We ran SevenNet-0+D3(BJ) (machine-learned potential) on monoclinic MgSiO3 (space group C2/m) and found that its lowest optical phonon at the zone centre (negative if imaginary) is 142.8 cm⁻¹.

We ran r²SCAN on a (111) slab of L12 LuGa3 (9.6 Å thick layer) and found that its mean distance to the nearest neighbour is 2.869 Å, its distance between the film's outermost nuclei is 7.510 Å and its shortest distance between two atoms is 2.819 Å.

When a (100) slab of orthorhombic Co2C (space group Pnnm) (6.5 Å thick layer) is calculated with WC, the magnetic moment is 0.31 μB per atom.

When monoclinic ordered Hf0.5Ti0.5S2 (space group Pc) is calculated with HSE06, the computed widest gap near the Fermi level is 1.338 eV and the computed gap between filled and empty levels is 1.338 eV.

When As substituting for Te (site 2 of 4) in Sb2SeTe2 (space group P1) (1 in 12) is calculated with PET-MAD-S 1.6 (machine-learned potential) (remark: doubtful: it includes the strain energy of another functional's geometry), the substitution energy is 0.65 eV.

In the lab, AlSb (phase not stated) shows an ionisation energy of 5.22 eV (photothreshold). We ran LAK on the (11-20) surface of wurtzite AlSb (space group P63mc) (6.5 Å film) and found that its ionization energy is 5.23 eV.

We ran PBE+D3(BJ) on Pb substituting for Bi (site 3 of 3) in nevskite (BiSe) (space group P-3m1) (16.7% Pb) and found that its lattice constant a is 4.158 Å, its lattice constant c is 23.13 Å, its mean distance from the doped site to its 6 nearest neighbours is 3.074 Å and its change in volume per atom is -0.852 %.

We ran PBEsol+U on rhombohedral Ni2HfTiO6 (space group R3) (remark: doubtful: it includes the strain energy of another functional's geometry) and found that its energy of mixing from NiTiO3 and NiHfO3 in the R-3 structure is 0.585 meV/atom.

Measurements on CdSe0.4Te0.6 (alloy) find a band gap of 1.32 eV (minimum of gap versus composition). When Cd5Se2Te3 (space group Cm) is calculated with HSE06, the computed band gap is 1.22 eV.

When a (11-20) slab of trigonal Ge3SSeTe (space group P3m1) (9.9 Å thick layer) is calculated with PBEsol, the electron affinity is 4.20 eV.

When a (110) slab of monoclinic Ni3Cd2Sn2 (space group C2/m) (8.0 Å thick layer) is calculated with PBEsol (remark: doubtful: it includes the strain energy of another functional's geometry), the surface energy is 1.14 J/m².

When a 2D form of monoclinic BiSbS3 (space group Cm) (2-layer) is calculated with vdW-DF-cx (remark: doubtful), the ionization energy is 5.81 eV.

We ran AM05 on Mg3ZnSSeTe2 (space group Pm) and found that its hole mass (harmonic mean over directions) is 0.640 m_e and its energy of mixing from Mg4SSeTe2 and Zn4SSeTe2 in the Pm structure is 26.03 meV/atom.

When rhombohedral MgPbSn2O6 (space group R3) is calculated with PBE, the lattice constant a is 5.561 Å and the lattice constant c is 15.02 Å.

We ran RPBE on a 2D form of BN and found that its electron affinity is 0.95 eV.

We ran PBE on a (010) slab of orthorhombic ordered NiSi0.5Ge0.5 (space group Pmc21) (17.0 Å thick layer) and found that its density of states within about 0.2 eV of the Fermi level is 0.443 states/eV per atom.